Computed values

Compound; Case; Theory; Remark; Result
W0.75Mo0.25Te2/MoTeS heterobilayer; -; r2SCAN+rVV10 with HSE06 band edges; unreliable, as it has next to no gap; electron barrier from the lower sheet into the upper 0.986 eV
P-3m1 Ge2Sb2Te5(0001) on P-3m1 MgAl2C2(0001); -; r2SCAN+rVV10; -; "work of separation 0.47 J/m²; shortest distance across 2.93 Å; interface dipole 0.89 eV"
AlN(10-10)/RhO2 interface; -; r2SCAN with HSE06 band edges; this method failed its lab check; "electron barrier 3.41 eV; hole barrier 2.19 eV"
Si(111)/Ni3Si interface, with interfacial In; -; r2SCAN with HSE06 band edges; this method failed its lab check; "electron barrier 0.62 eV; hole barrier 0.50 eV"
a-Ba0.8Ga0.2O0.8N0.2/3C-SiC interface; -; r2SCAN with hybrid band edges; "a learned potential made the glass; this method failed its lab check"; "electron barrier 0.769 eV; hole barrier -0.463 eV"
Sb in place of Si at the interface of TiC(111) on 4H-SiC(000-1); 3.05×10¹⁴ per cm²; HSE06; "a nearly equal site gives another shift; an idealized interface; the same calculation in r2SCAN failed its lab check on Si and Ge"; "energy relative to the main interface site (in place of Si, in the interior of 4H-SiC) 0.14 eV; energy relative to the main interface site (in place of Si, in the fourth atomic layer of 4H-SiC) 0.00 eV; energy relative to the main interface site (in place of Si, in the second atomic layer of 4H-SiC) 0.05 eV"
AlN(10-10)/YGa6 interface; -; r2SCAN; -; interface energy 1.57 J/m²
substitutional Pt on the Co site at the CoSi2(111)/Si(111) interface, type B orientation; at a coverage of 1.95 × 10¹⁴ atoms cm⁻²; r2SCAN; "an idealized interface; this method failed its lab check"; "electron barrier 0.42 eV; hole barrier 0.36 eV"
ScSi(010) on a Bi2S3(100) substrate; -; r2SCAN+rVV10; this method failed a lab check: work of separation; work of separation 1.45 J/m²
R-3m Y2C(0001) on I-42d CuGaTe2(103); -; r2SCAN+rVV10; -; "shortest distance across 2.83 Å; interface dipole -0.60 eV"
a-HfO2–crystalline Ti3Hf interface, with 2 O/nm² at the interface; -; r2SCAN with HSE06 band edges; "a learned potential made the glass; doubtful"; hole barrier 4.492 eV
6H-SiC(0001)/PdAs2 interface; -; r2SCAN; -; interface energy 1.62 J/m²
rhombohedral Al2O3(01-12) on a TaC(100) substrate; -; r2SCAN+rVV10; this method missed its lab check; "static permittivity of the film's bulk crystal along the normal 9.78; electronic permittivity of the film's bulk crystal along the normal 3.11"
Fm-3m TbAs(100) on P4/nmm BaZrN2(001); -; r2SCAN+rVV10 with HSE06 band edges; "this method failed a lab check: a barrier's change between two metals on one substrate; 4f levels left out"; "electron barrier 0.16 eV; hole barrier 1.83 eV"
R-3m SrSn2As2(0001) on I4/mmm Sr2ZnN2(001); -; r2SCAN+rVV10; -; "shortest distance across 2.07 Å; interface dipole 2.15 eV"
ZnO(0001)/V3Rh interface; -; r2SCAN with HSE06 band edges; this method failed its lab check; "electron barrier -0.72 eV; hole barrier 3.22 eV"
Ge(001)/Zr2Si interface; -; r2SCAN with HSE06 band edges; -; "electron barrier 0.50 eV; hole barrier 0.16 eV"
WIr3 on AlAs(001); -; r2SCAN; -; interface energy 0.90 J/m²
NiGe(001) on a Sc2Si2O7(010) substrate; -; r2SCAN+rVV10; -; "shortest distance across 1.93 Å; interface dipole 1.51 eV"
film of CuAlTe2(110) on Ar(110); -; r2SCAN+rVV10 with HSE06 band edges; -; "valence offset (film less substrate) 5.70 eV; conduction offset (film less substrate) -2.60 eV"
a-Zr0.8Sc0.2O1.9/4H-SiC interface; -; r2SCAN; a learned potential made the glass; "insulator density 4.965 g/cm³; insulator's optical permittivity 4.429"
Au(111) on an In2O3(11−20) (corundum structure) substrate; -; r2SCAN+rVV10; -; spacing 2.07 Å
O-terminated diamond(001)/ScNi2Ga interface; -; r2SCAN with HSE06 band edges; this method failed its lab check; "electron barrier 3.36 eV; hole barrier 1.94 eV"
InGaAs2(110)/IrSn2 interface; -; r2SCAN; -; interface energy 0.78 J/m²
ScPd3(111) on a TiAl(101) substrate; -; r2SCAN+rVV10; -; "work of separation 4.14 J/m²; shortest distance across 2.65 Å; contact potential 0.10 eV"
Cmc21 Al4CO4(010) on Pnma LaCrO3(110); -; r2SCAN+rVV10 with HSE06 band edges; -; "valence offset (film less substrate) -0.82 eV; conduction offset (film less substrate) -0.02 eV"
TiAl(101) on a LaAlO3(10−14) (rhombohedral perovskite structure) substrate; -; r2SCAN+rVV10; -; spacing 1.41 Å
CaP(10-10) on a cubic GaN(110) substrate; -; r2SCAN+rVV10; -; "work of separation 1.92 J/m²; shortest distance across 1.76 Å; interface dipole -2.29 eV"
hexagonal NbN(10-10) on a KPrS2(10-14) substrate; -; r2SCAN+rVV10; this method failed a lab check: work of separation; work of separation 0.76 J/m²
NiSb2(110) on a BaSrTi2O6(110) [perovskite (100)] substrate; -; r2SCAN+rVV10; -; "shortest distance across 1.97 Å; interface dipole 0.52 eV"
SrF2(111) on a WN(10-10) substrate; -; r2SCAN+rVV10; this method missed its lab check; "static permittivity of the film's bulk crystal along the normal 6.49; electronic permittivity of the film's bulk crystal along the normal 2.18"
film of CdZnTe2(001) [zincblende (100)] on AlSb(100), fit 2; -; HSE06; not checked against measurements; "valence offset (film less substrate) -0.12 eV; conduction offset (film less substrate) -0.14 eV"